Calculated properties

r2SCAN meta-GGA gives GaPtSc in Pnma (remark: not checked against measurements) a PDOS_Ga-s(EF)/ΣPDOS(EF) of 2 % and a Ga-p fraction of the projected DOS at the Fermi energy of 30 %.
r2SCAN meta-GGA predicts that Au2Ca in Imma (remark: not checked against measurements) has a PDOS_Ca-s(EF)/ΣPDOS(EF) of 27 %, a Ca-p fraction of the projected DOS at the Fermi energy of 4 %, a Ca-d fraction of the projected DOS at the Fermi energy of 12 %, a PDOS_Au-s(EF)/ΣPDOS(EF) of 25 %, an Au-p fraction of the projected DOS at the Fermi energy of 21 % and an Au-d fraction of the projected DOS at the Fermi energy of 11 %.
r2SCAN meta-GGA predicts that LiIr3 in Imm2 (remark: not checked against measurements) has a PDOS_Li-s(EF)/ΣPDOS(EF) of 1 %, a Li-p fraction of the projected DOS at the Fermi energy of 1 %, a PDOS_Ir-s(EF)/ΣPDOS(EF) of 3 %, an Ir-p fraction of the projected DOS at the Fermi energy of 4 % and an Ir-d fraction of the projected DOS at the Fermi energy of 90 %.
r2SCAN meta-GGA gives OsHfP in P-62m (remark: not checked against measurements; the lattice has imaginary phonons at 295 K in one or more functionals) a PDOS_P-s(EF)/ΣPDOS(EF) of 2 %, a P-p fraction of the projected DOS at the Fermi energy of 10 % and a P-d fraction of the projected DOS at the Fermi energy of 2 %.